{"compound": "chlorine interstitial (Cl_i) in low-density amorphous InGaZnO4, density 4.75 g/cc", "method": "HSE", "remark": "a learned potential made the glass; not checked against measurements; a lower hop is often missed; one hop doesn't show how mobile it is", "standard deviation over sites of the lowest single-hop barrier (charge -1, Cl moves to another place) [eV]": 0.49}
{"compound": "Si on Ga's site with added H near the interface of Si3N4 on the polar faces of Al0.25Ga0.75N", "system": "3.2 Å inside Al0.25Ga0.75N from interface 1, where its (0001) metal face meets Si3N4", "method": "r²SCAN", "remark": "one site in one model; the passivant doesn't stay bonded at the defect; this method missed its lab check", "N-H bond length (charge state +2) [Å]": 1.017, "harmonic N-H stretch wavenumber (charge state +2) [cm-1]": 3430, "anharmonic N-H stretch wavenumber (charge state +2) [cm-1]": 3262, "harmonic N-D stretch wavenumber (charge state +2) [cm-1]": 2507, "anharmonic N-D stretch wavenumber (charge state +2) [cm-1]": 2416}
{"compound": "SiCl adsorbate on the silicon-terminated (110) face of Mo3Si already covered by 14.8 additional silicon atoms per square nanometer", "system": "surface cell area 1.35 nm²", "method": "rev-vdW-DF2", "remark": "this method missed its lab check on clean surfaces; the layer has a lower arrangement that the search missed", "formation energy (against SiH4(g), HCl(g) and H2(g)) [eV]": -0.92}
{"compound": "a Si vacancy with added H near the interface of amorphous SiO2 on amorphous InGaZnO4", "system": "1.8 Å into the amorphous SiO2 from interface 1", "method": "HSE", "remark": "one site in one model; includes a wider rearrangement of the stack; the passivant doesn't stay bonded at the defect; its depth differs with its charge; not checked against measurements", "binding energy (positive if bound) relative to a free H atom (Fermi level at the VBM of amorphous InGaZnO4) [eV]": 4.87}
{"compound": "reaction Rh(acac)(cod)* → Rh(cod)* + acac* on Rh(100)", "system": "acac: acetylacetonate, cod: 1,5-cyclooctadiene", "method": "rev-vdW-DF2", "remark": "this method missed its lab check", "activation barrier from the adsorbed reactant [eV]": 0.53, "energy of the transition state relative to the gas-phase reactant [eV]": -2.74}
{"compound": "anatase titanium dioxide", "system": "vanadium incorporated on the Ti sublattice, total magnetization (μB): 0 for q = +1, 1 for q = 0", "method": "HSE", "remark": "the host also self-traps holes; such energies were too low in their lab check", "vertical emission energy if radiative (hole capture at charge 0) [eV]": 1.13, "vertical photoionization energy (hole release from charge +1) [eV]": 3.22}
{"compound": "Co(acac)2 adsorbed on Al/Co-terminated CoAl(110)", "system": "acac: acetylacetonate", "method": "optB88-vdW//rev-vdW-DF2", "remark": "the same calculation in rev-vdW-DF2 missed its lab check; the program warned about an electronic state", "adsorption energy (negative if bound) [eV]": -3.06}
{"compound": "bixbyite (Ia-3) Y2O3 with a hydroxylated (111) face carrying bridging OH at an areal density of 3.1 nm⁻²", "system": "surface O atom (bonded to H and Y, and to Al of the adsorbate; 1.0 Å above the adsorbate-free surface's top heavy atom) beside the adsorbed product of the step O-H* + AlMe3 → O-AlMe2* + CH4, coverage = 0.52/nm2", "method": "r2SCAN on r2SCAN+rVV10 geometries", "remark": "the product may have lower forms", "Bader charge of O (ground state) [e]": -1.47, "Bader charge of O (with the core hole, counting its charge) [e]": -0.86}
{"compound": "the reaction SiHCl3* → SiHCl2* + Cl* on Ni-terminated δ-Ni2Si(100) (axes b < a < c) precovered with 2.9 PF3 per nm²", "system": "1.05 nm² cell", "method": "optB88-vdW//rev-vdW-DF2", "remark": "not checked against measurements; the layer rearranges into a higher form than its reference, and a lower one may exist; an adsorbed state may be short-lived; it may split as it lands", "reaction energy (each species adsorbed separately) [eV]": -0.59}
{"compound": "aqueous cleavage of the Si-O bond of Si(CH3)(OH)2-OSiH3 (a cluster model of a low-k organosilicate) by water (helped by F⁻)", "system": "with 3 extra explicit water molecules and 1 M etchant, via an associative route", "method": "ωB97M-V/C-PCM//B3LYP-D4", "remark": "this method missed its lab check; the change with temperature is unreliable", "log10 of the Eyring rate per bond in s⁻¹ (80 °C, 1 mol/L of etchant)": -1.3}
{"compound": "silicon carbide (SiC)", "space_group": "F-43m, no. 216", "system": "under [210] uniaxial tensile stress", "method": "r²SCAN", "transverse strain (perpendicular to the load and to [001], at 15% tensile strain) [%]": 0.2, "transverse strain (perpendicular to the load and to [001], at 17.5% tensile strain) [%]": 0.5, "transverse strain (perpendicular to the load and to [001], at 20% tensile strain) [%]": 0.7, "transverse strain (perpendicular to the load and to [001], at 22.5% tensile strain) [%]": 1.0, "transverse strain (perpendicular to the load and to [001], at 25% tensile strain) [%]": 1.2, "transverse strain (perpendicular to the load and to [001], at 27.5% tensile strain) [%]": 1.4}
{"compound": "alpha-quartz silica", "system": "(H_i–S_O) defect complex, defect charge 0, electron spin 1/2, point symmetry ~C1", "method": "PBEsol on HSE06 geometries", "remark": "this charge is never the stable one", "net spin on all the H atoms [electrons]": 0.68, "net spin on all the O atoms [electrons]": 0.13, "net spin on all the S atoms [electrons]": 0.17, "net spin on all the Si atoms [electrons]": 0.03}
{"compound": "triniobium aluminide (Nb3Al)", "space_group": "Pm-3n, no. 223", "system": "suspended (100)-oriented film, 1.24 nm in thickness,, 9-layer slab, Al/Nb-terminated on both sides, transport along the lower-conductivity in-plane <100> direction at 300 K", "method": "PBEsol + non-self-consistent spin-orbit coupling on rescaled r2SCAN geometries", "remark": "not checked against measurements; functionals differ widely on its moments", "ballistic conductance per width (Fermi level shifted by -0.2 eV) [G₀/nm]": 8.57, "ballistic conductance per width (Fermi level shifted by -0.1 eV) [G₀/nm]": 8.60, "ballistic conductance per width (Fermi level shifted by +0.1 eV) [G₀/nm]": 7.12, "ballistic conductance per width (Fermi level shifted by +0.2 eV) [G₀/nm]": 8.63}
{"compound": "single W adatom on one layer of pseudomorphic Rh on Cu(111)", "method": "GGA-PBEsol", "remark": "the added element's arrangement is assumed", "distance to the nearest Rh atom (at its lowest site) [Å]": 2.27, "height above the clean surface's outermost atom (at its lowest site) [Å]": 1.96, "Bader charge (at its lowest site) [e]": 0.75, "magnitude of its Hirshfeld spin moment (at its lowest site) [μB]": 0.00, "energy in the hcp hollow less that in the fcc hollow [eV]": -0.245}
{"compound": "β-Si3N4 (0001) surface without adsorbates", "system": "surface Si atom (bonded to 3 N, and to C of the adsorbate; 0.2 Å below the adsorbate-free surface's top heavy atom) beside intact adsorbed GaEt3, coverage = 0.67/nm2", "method": "r2SCAN ΔSCF on r2SCAN+rVV10 geometries", "remark": "its lab check passed, but had no case like this; the surface is metastable, as it has a lower form; partly dissociated, with a bond stretched by over 18%; at best metastable, as a reacted form is lower", "core-level Si 2p3/2 binding energy (from the vacuum level of the adsorbate-free surface, calibrated to one measured line) [eV]": 106.11, "core-level Si 2p3/2 binding-energy shift (relative to the substrate's own line) [eV]": -0.69, "initial-state part of the Si 2p3/2 shift (relative to the substrate's own line) [eV]": -0.64, "final-state (screening) part of the Si 2p3/2 shift (relative to the substrate's own line) [eV]": -0.05}
{"compound": "monoclinic HfO2 of space group P21/c doped with Al (6.25% of cation sites) and Gd (6.25% of cation sites), compensated by vacancies on 3.12% of O sites", "system": "σ = 0, single SQS configuration, Hf28Al2Gd2O62", "method": "r²SCAN", "remark": "not checked against measurements", "shortest edge of the pseudocubic cell [Å]": 5.121, "middle edge of the pseudocubic cell [Å]": 5.158, "longest edge of the pseudocubic cell [Å]": 5.344}